Simulation summary

r2SCAN gives W_Al antisite paired with an Al interstitial in Al5W [P6322, hexagonal] (lowest such form found) a relaxation volume (216-site supercell) of 26.1 Å³. RPBE//rev-vdW-DF2 gives surface-bound N(CH3)3 on aluminum-terminated Al3Ta(110) (remark: the same calculation in rev-vdW-DF2 missed its lab check) an adsorption energy (negative if bound) of -0.29 eV and a formation energy (against CH4(g), NH3(g) and H2(g)) of 2.88 eV. PBEsol gives atomic F_ads on the (111) face of copper [Fm-3m, cubic] (unreconstructed, with the B step (close-packed, with a triangular microfacet), on the vicinal (332) surface with terraces 11.7 Å wide, one F per 7.6 Å of step, with F at the step, bonded to 2 Cu of the step's edge) (remark: not checked against measurements) an energy relative to its best terrace site of -0.32 eV. DD-RSH-CAM predicts that interstitial Al (Al_i) in zinc-blende gallium antimonide (remark: a lower state may be missing; this method missed its lab check) has a highest stable charge of 1 e and a lowest stable charge of 0.00 e. LAK on r²SCAN geometries gives a Ga atom (bonded to 4 O; 3.51 Å from the defect) at an O vacancy holding two H (charge 0; as two H on metals; the missing O was bonded to 2 Ga and 1 Zn; nearest metals Ga at 1.8 Å, Zn at 1.9 Å, Ga at 2.2 Å, Zn at 3.2 Å and Ga at 3.2 Å) in non-crystalline Ga-Zn oxide of metal composition Ga:Zn = 1:1 (remark: such values missed their lab check; a learned potential made the glass) a quadrupole coupling C_Q of ⁷¹Ga of -9.8 MHz. HSE06 predicts that the N_O defect in amorphous InGaZnO4 (at an O site originally bonded to Ga at 1.93 Å, Zn at 1.95 Å, Ga at 1.97 Å) (remark: a learned potential made the glass; not checked against measurements, and a related check on crystals missed; one site in one model; includes a lasting rearrangement of the glass) has a transition level above valence band (+1/-1) of 2.02 eV. HSE06 ΔSCF predicts that a Si atom (bonded to 4 O at 1.61 to 1.62 Å; 6.4 Å into the amorphous SiO2 from the interface) in a stack of a-SiO2/β-Ga2O3(001) (remark: atoms' shifts narrowly missed their lab check; one small model of the interface; the frozen core made Si's shifts 12% too large in test molecules) has a core-level Si 2p binding-energy shift (relative to the mean line inside the amorphous SiO2) of -0.12 eV. r²SCAN+rVV10 predicts that initially clean Al(110) after adsorption of 17.8 H atoms per nm² (0.90 nm² cell) (remark: a rebuilt layer, which a real surface needn't reach; from a provisional projection) has a mean H-Al ICOHP (added H bonded to 2 Al) of -3.13 eV and a mean H-Al bond order ICOBI (added H bonded to 2 Al) of 0.40. harmonic transition-state theory on r²SCAN+rVV10//rev-vdW-DF2 predicts that SiI3CH3* → CH3* + SiI3* on the Si-terminated TiSi(210) surface (b < c < a) (remark: the same calculation in rev-vdW-DF2 missed its lab check on barriers; an adsorbate has partly split; only an estimate, as no saddle converged; further bonds break past the saddle) has a log10 of the forward rate constant in s⁻¹ (200 °C) of -2.1, a log10 of the forward rate constant in s⁻¹ (300 °C) of 0.6, a log10 of the forward rate constant in s⁻¹ (400 °C) of 2.5 and a log10 of the backward rate constant in s⁻¹ (300 °C, per site at unit coverages) of 2.6. RPBE//PBE0-D3(BJ) predicts that the gas-phase reaction CH3C(CH2)CH3 → CH3CCH2 + CH3 (remark: not checked against measurements) has a reaction enthalpy at 298 K of 367.9 kJ/mol. r²SCAN-D4//ωB97X-D3(BJ) gives the gas-phase dissociative ionization e⁻ + MoO(Me-amd)2 → MoO(Me-amd) + Me-amd⁺ (rearranged) + 2 e⁻ (Me-amd: N,N'-dimethylacetamidinato) (remark: not checked against measurements) a thermochemical threshold energy at 0 K of 12.62 eV. optB88-vdW//r²SCAN+rVV10 gives the reaction O-[C4H12NSi]* + Hf(OiPr)4 → O-Hf(OiPr)3* + [C4H12NSi]OiPr (Hf(OiPr)4 = tetraisopropoxohafnium) at a full inhibitor layer of bis(dimethylamino)dimethylsilane (bound by SiMe2(NMe2)2 + H* → SiC4H12N* + C2H7N; 2.1 per nm²) on non-crystalline SiO2 with 4.1 surface OH groups per square nanometer (1.45 nm² cell) (remark: not checked against measurements; one patch of a glass that a learned potential made; the slab has a lower form) a reaction energy (from the separated reactants to the adsorbed products) of -0.20 eV and a reaction energy (from the separated reactants to the separated products) of -0.44 eV. HSE06 predicts that a regular Si-O bond near the interface of amorphous SiO2 on amorphous InGaZnO4 (model 2) (2.1 Å into the amorphous SiO2 from interface 1, total charge 0, reaction: Si-O + NH3 → Si-NH2 + H-O) (remark: one path at one site in one model; may include a change elsewhere in the stack; not checked against measurements) has a forward barrier of 1.86 eV, a reverse barrier of 1.24 eV and a reaction energy (final less initial state) of 0.62 eV. r²SCAN+rVV10 gives B3-type ZnO with Mg at 8.33% cation-site occupancy (stress-free, one quasi-random Zn44Mg4O48 cell) a volume per cation site of 23.39 Å³. r²SCAN+rVV10 predicts that SiMeCl3 adsorbed on amorphous Al2O3 with 7.2 OH per nm² (coverage 0.90 per nm², intact) (remark: one small patch, and a learned potential made the glass; the surface is metastable, as it has a lower form; at best metastable, as a reacted form is lower in r2SCAN+rVV10; a bond of the surface opens) has a shortest bond from adsorbate Si to surface O of 1.73 Å, a shortest hydrogen bond (O-H···Cl, from the surface's H to the acceptor) of 2.38 Å, a largest change in Si-Cl bond length on adsorption of 0.323 Å, a largest change in Si-C bond length on adsorption of 0.015 Å and a largest change in C-H bond length on adsorption of -0.004 Å. ωB97M-V//ωB97X-D3(BJ) predicts that the gas-phase dissociative electron attachment e⁻ + Ta(NtBu)(NMe2) → Ta(NMe2)⁻ + NtBu (remark: not checked against measurements) has a thermochemical threshold energy at 0 K of 5.61 eV.